We ran r2SCAN+rVV10 on a freestanding (011)-oriented monoclinic HfO2 (P21/c) thin film with a thickness of 4 cation layers (bare) (remark: not checked against measurements) and found that its surface stress along the cell's 5.09 Å edge (positive if tensile) is -2.35 N/m, its surface stress perpendicular to the cell's 5.09 Å edge (positive if tensile) is 1.57 N/m and its magnitude of the shear surface stress along the cell's 5.09 Å edge is 0.53 N/m.